Compound & Symmetry & Case & Theory & Remark & Result & experiment \\
\hline
Re-doped In2O3 (Ia-3, 9.5×10²⁰ cm⁻³, 3.12% of In sites substituted) & - & dopants: neutral and periodic, site neighbors: 6 O, lattice: undoped r2SCAN, site symmetry: -3, SOC: off & LAK on r2SCAN geometries & not checked against measurements & calculated mean energy of the majority-spin in-gap impurity band above the valence band maximum 1.28 eV; calculated bottom of the majority-spin impurity band in the band gap, measured from the valence band maximum 1.13 eV; calculated in-gap IB maximum, E_max − Ev (majority spin) 1.35 eV; electron occupancy of the in-gap impurity band in the majority-spin channel 100 %; weight of the majority-spin in-gap impurity states on the Re site 64 %; percentage of the dopant-induced majority-spin band in the gap residing on the atoms next to rhenium 19 % & - \\
amorphous Ga-Zn oxide (Ga:Zn = 5:1) & - & O atom (neighbours Ga at 1.89 Å (which has 4 O), Ga at 1.93 Å (4 O), Ga at 1.94 Å (4 O); 2.22 Å from the defect) at an O vacancy (charge +2; the missing O was bonded to 3 Ga; nearest metals Ga at 2.2 Å, Ga at 2.3 Å, Ga at 2.4 Å, Ga at 2.9 Å and Ga at 3.3 Å) & HSE06 ΔSCF on r2SCAN geometries & not checked against measurements; a learned potential made the glass; without the cell's charged background, about 0.2 eV higher per unit of positive charge & O 1s BE shift vs. mean O BE of the defect-free film 1.11 eV & - \\
the reaction CCCC* → CCC* + C* on Si-terminated tetragonal WSi2(112) & - & - & harmonic transition-state theory on rev-vdW-DF2 & this method missed its lab check on barriers; the surface itself rearranges & log10 kf(200 °C) in s⁻¹ -1.9; log10 kf(300 °C) in s⁻¹ 0.9; log10 kf(400 °C) in s⁻¹ 2.9; log₁₀(k_−1/s⁻¹), reverse step, per site with θ = 1 for each reacting adsorbate, T = 300 °C 2.5 & - \\
SiH2N(CH3)2–H bond-breaking step SiH3N(CH3)2* → SiH2N(CH3)2* + H* on Si-terminated CoSi2(111) with 3.6 CO nm⁻² preadsorbed & - & 1.12 nm² surface supercell & harmonic transition-state theory on optB88-vdW//rev-vdW-DF2 & the same calculation in rev-vdW-DF2 missed its lab check on clean surfaces' barriers; any barrier to entering the layer is left out; may be too fast, as any rise to the separated fragments isn't counted & log10 of the reactive uptake coefficient at 300 °C, excluding site blocking by the layer -3.2 & - \\
the reaction CHCHCCHCH* → CHCHCCHC* + H* on Ir(100) & - & - & optB88-vdW//rev-vdW-DF2 & the same calculation in rev-vdW-DF2 missed its lab check & activation barrier relative to the adsorbed reactant 1.25 eV & - \\
substitutional Sn on the Ti site in amorphous TiB2 & - & site average & r²SCAN & a learned potential made the glass & Bader charge on the Sn atom 0.61 e; volume enclosed by the zero-flux surfaces around Sn 16.3 Å³; m_Sn 0 Bohr magnetons; d_min(Sn–X), X = any neighbouring atom 2.35 Å & - \\
rutile TiO2 with 2 Al for Ti and 1 O vacancy in 8 formula units & - & lowest arrangement found, (110) film strained 50% of the way to the lattice of MoO2, space group Cm & GGA-PBEsol & not checked against measurements; the film keeps a shear from its dopants' order & in-plane strain εa imposed through the basal lattice constant (tensile > 0) 3.27 %; c-parameter misfit strain imposed on the film plane (+ tensile, − compressive) -2.96 % & - \\
O adatom on Ru(0001) precovered with 2.9 CH2CHCH2 per nm² & - & 1.02 nm² surface supercell & optB88-vdW//rev-vdW-DF2 & the same calculation in rev-vdW-DF2 missed its lab check on clean surfaces & formation energy referenced to gas-phase H2O and H2 -0.78 eV; change in E_ads with respect to the pristine surface (positive = less strongly bound) -0.10 eV & - \\
first transition state in the aqueous cleavage of the Ti-O bond of Ti(OH)3-OTi(OH)3 (a cluster model of TiO2) by oxalic acid & - & 3 further explicit waters, etchant at 1 mol/L, a path on which the metal first binds the new group; at this point: Ti-O forms & B3LYP-D4/C-PCM & - & Ti(central)–O(leaving) bond length 1.837 Å; modulus of the imaginary frequency ωi 48 cm⁻¹; Ti···O distance for the bond being formed 2.958 Å; angle between the forming bond and the leaving-group bond 77 ° & - \\
Mg (magnesium) & P63/mmc & (11-20) surface plane, slab t = 15.9 Å, (1×1) relaxed, layer spacing at cut d = 1.59 Å & r²SCAN & - & workfunction 3.49 eV & Mg (hcp, P63/mmc): work function 3.66 eV \\
polar orthorhombic (Pca21) ZrO2 with Ti on 12.5% of the cation sites & - & uniform cation-plane-crossing switching path through Pbcm (oxygen crosses), (001) film, ε_biax = 0%, one quasirandom Zr28Ti4O64 cell & r²SCAN & not checked against measurements & activation barrier for ferroelectric switching 125.9 meV per formula unit; energy of the switched state relative to the initial state, with the dopant sites unchanged 0.8 meV per formula unit; c-axis spontaneous polarization, half the polarization change on switching 76.9 μC/cm2 & - \\
wurtzite gallium nitride & P63mc & pair made of B incorporated on the Ga sublattice and a vacant Ga site (B_Ga–Va_Ga), charge -1, C1 symmetry, local vibrational mode: the highest of 6 found about its light atoms & r²SCAN & - & harmonic vibrational wavenumber 805 cm⁻¹; mode wavenumber in the harmonic approximation (defect B as B-10 rather than B-11) 826 cm⁻¹; harmonic frequency ω with nitrogen-15 substituted for one nitrogen-14 atom at a distance of 1.59 Å from the defect's boron 801 cm⁻¹ & - \\
(111) surface of CaF2 & - & ligand transfer F* + Hhfac → hfac* + HF, which hands hfac to a top Ca atom (originally bonded to 7 F), surface unit cell of 1.52 nm² & r2SCAN+rVV10 & this method missed its lab check on barriers; a lower path may exist; no saddle was found & forward activation barrier starting from the adsorbed reactant 1.05 eV & - \\
AlH2(acac)* → AlH2* + acac* on the Al-terminated NiAl(100) surface & - & acac: acetylacetonate & rev-vdW-DF2 & this method missed its lab check & transition-state energy relative to the gas-phase reactant -2.76 eV & - \\
HF-covered tetragonal SrTiO3(001), SrO-terminated, at 9.9 HF per nm², starting from the bare surface & - & surface unit cell of 1.21 nm² & r2SCAN+rVV10 & a rebuilt layer, which a real surface needn't reach; from a provisional projection & average Sr-O back-bond ICOHP before surface modification (bonds that stay intact, surface Sr that receives 3 added F) -0.62 eV; average Sr-O back-bond ICOHP after surface modification (unbroken bonds, surface Sr with 3 added F) -0.52 eV & - \\
Ge(111) with one Br bonded to every outermost Ge atom & - & etch step (*Ge)2GeBr2 + H2O(g) → (*Ge)GeBr2(OH) + *GeH (H2O breaking the Ge-Ge back bond; once the site has reacted with 1 Br2), surface unit cell of 1.25 nm² & r2SCAN+rVV10 & not checked against measurements; an adsorbed atom starts beneath the surface; includes the strain of a crowded layer; other bonds change too & product energy with respect to the separated reactants -2.47 eV & - \\
C & Fd-3m & Mg on C's site, neutral, 2 unpaired electrons & r2SCAN + T-matrix and Boltzmann transport & this method missed its lab check; leaves out scattering by the defect's spin or reorientation; rough, as its spin state depends on the k-points; rough, as a distortion around the defect is nearly unstable; sensitive to a small gap between the defect's levels & defect concentration for a 10% reduction in lattice thermal conductivity at room temperature 3.8e+17 per cm³; defect concentration for a 50% reduction in lattice thermal conductivity at room temperature 7.6e+18 per cm³ & - \\
zinc-blende cadmium telluride & F-43m & Sb incorporated on the Cd sublattice (Sb_Cd), total magnetic moment 0 μB for q = +1 and 1 μB for q = 0 & HISS & such values missed their lab check & relaxation energy in charge state +1, from the equilibrium geometry of charge state 0 0.81 eV & - \\
Al3Sc (scandium trialuminide) & Pm-3m & L12 phase, uniaxially compressed along [100] with the remaining stresses relaxed to zero & r²SCAN & - & transverse strain perpendicular to the loading direction and to [010] at 11% compressive strain 3.4 %; transverse strain perpendicular to the loading direction and to [010] at 11.4% compressive strain 3.6 %; transverse strain perpendicular to the loading direction and to [010] at 12% compressive strain 4.1 %; transverse strain perpendicular to the loading direction and to [010] at 14% compressive strain 6.6 % & - \\
amorphous In-Ga-Zn oxide (In:Ga:Zn = 4:1:1) & - & O atom (neighbours Ga at 1.85 Å (which has 5 O), In at 2.17 Å (6 O), In at 2.23 Å (7 O), Zn at 2.46 Å (5 O); 2.44 Å from the defect) at interstitial H (charge -1; as H on metal; nearest metals Zn at 1.6 Å, In at 1.9 Å, Ga at 2.8 Å, In at 2.9 Å and Ga at 3.0 Å) & r²SCAN & such values missed their lab check; a learned potential made the glass; usually not the lowest form at this charge; includes a lasting rearrangement of the glass & ¹⁷O QCC (C_Q) 3.61 MHz; electric-field-gradient (EFG) asymmetry η 0.12 & - \\
amorphous phase of In-Ga-Zn-O with 3:1:1 cation stoichiometry & - & In atom (bonded to 5 O; 3.46 Å from the defect) at an O vacancy (charge +2; the missing O was bonded to 2 In and 2 Zn; nearest metals In at 2.0 Å, In at 2.2 Å, Zn at 2.6 Å, Zn at 2.9 Å and Zn at 3.1 Å) & HSE06 on r2SCAN geometries & such values missed their lab check, which had only other elements; a learned potential made the glass; includes a lasting rearrangement of the glass & nuclear quadrupole interaction constant C_Q(¹¹⁵In) 300 MHz & - \\
HfC & Fm-3m & interstitial Sb & RPBE on r2SCAN geometries & not checked against measurements; it pushes an atom of C off its site & solution energy of Sb relative to bulk Sb 9.36 eV & - \\
RuSi (ruthenium monosilicide) & Pm-3m & one He atom captured by the Ru monovacancy, He with 8 Si and 6 Ru neighbors, including vacancy formation, chemical potentials from gaseous He and pure Ru & r2SCAN+rVV10 on rescaled r2SCAN geometries & not checked against measurements & solution energy E_sol excluding zero-point energy 3.80 eV; energy of solution corrected for zero-point vibrations using r2SCAN frequencies 3.92 eV & - \\
hydroxylated α-Al2O3(0001), with 15.3 bridging OH per nm² & - & one impact of a neutral 25 eV Ar atom, incident along the normal, on a line that passes 1.44 Å from H 0.8 Å above the top and 0.95 Å from O at the top, slab at 0 K & r2SCAN molecular dynamics & the total energy wasn't well conserved; one trajectory, not a mean & peak recoil kinetic energy of any single Al atom in the slab 1.68 eV; peak recoil kinetic energy of any single O atom in the slab 4.69 eV; peak recoil kinetic energy of any single H atom in the slab 0.67 eV & - \\
rutile SnO2 & P42/mnm & Bi on Sn's site, net spin 0 μB at charge +1 and 1 μB at charge 0 & r²SCAN & - & mass-weighted lattice relaxation ΔQ between the +1 and 0 charge states 1.26 amu^½ Å; peak atomic displacement for the +1/0 charge-state pair 0.09 Å & - \\
single Mo-for-Si substitution 3.4 Å under the mixed Si–Ti termination of TiSi(210) & - & setting with a > c > b & rev-vdW-DF2 & this method missed its lab check on pure metals & substitution energy E_sub (Mo on the Si site, elemental solid reference states) 2.70 eV; energy change on moving the impurity to this site from an equivalent site 5.0 Å below the surface -0.08 eV & - \\
amorphous phase of In-Ga-Zn-O with 1:4:1 cation stoichiometry & - & O atom (bonded to 1 In, 2 Ga and 1 Zn; to 1 In, 1 Ga and 1 Zn without the defect; 2.57 Å from the defect) at interstitial H (charge -1; as H on metal; nearest metals Ga at 1.8 Å, In at 1.9 Å, Ga at 2.2 Å, Ga at 3.2 Å and Ga at 3.3 Å) & r²SCAN & such values missed their lab check; a learned potential made the glass; usually not the lowest form at this charge; includes a lasting rearrangement of the glass & ¹⁷O QCC (C_Q) -2.95 MHz; electric-field-gradient (EFG) asymmetry η 0.30 & - \\
SiH2Cl2 adsorbed on the CH2CHCH2-precovered (3.4 nm⁻²), Co/Si-terminated CoSi(100) surface & - & 1.17 nm² surface supercell & rev-vdW-DF2 & the layer rearranges into a higher form than its reference, and a lower one may exist; an adsorbed state may be short-lived; it may split as it lands & net Bader charge of the adsorbate -0.30 e; adsorption-induced work function change 0.51 eV; maximum harmonic vibrational wavenumber of the adsorbate 2085 cm⁻¹ & - \\
AlN(0001) slab with three F adatoms per four first-layer Al atoms & - & surface Al atom (bonded to 3 N; 2.0 Å below the adsorbate-free surface's top heavy atom) beside intact adsorbed acetylacetone (enol), coverage 1.00 × 10¹⁴ cm⁻² & r2SCAN ΔSCF on r2SCAN+rVV10 geometries & its lab check passed, but had no case like this; the slab has an unscreened polarization field; the slab's own field lowers the top's lines by roughly 0.55 eV against the substrate's; its calibration, in a metal, may not carry over; a bond of the surface opens & binding energy Eb of the aluminum 2p3/2 level with respect to the vacuum level of the surface without adsorbates (calibrated to one measured line) 80.73 eV & - \\
amorphous oxide of In and Zn in the atomic ratio 1:3 & - & O atom (bonded to 2 In and 2 Zn at 1.96 to 2.21 Å), defect-free, melt-quenched sample 5 & HSE06 on r2SCAN geometries & such values missed their lab check; a learned potential made the glass & ¹⁷O QCC (C_Q) -2.20 MHz & - \\
HBr on the hydroxylated MgO(111) surface (bridging OH, 13.1 per nm²) & - & intact molecule, surface coverage 1.09 nm^-2 & RPBE-D3//r2SCAN+rVV10 & not checked against measurements; at best metastable, as a reacted form is lower in r2SCAN+rVV10 & Ead (negative values indicate attraction to the surface) -0.24 eV & - \\
O on N's site beside O on N's site in free-standing monolayer h-BN & - & - & r2SCAN+rVV10 & depends on the cell's size; not checked against measurements & formation energy when neutral (from O2 gas and N2 gas) 0.83 eV & - \\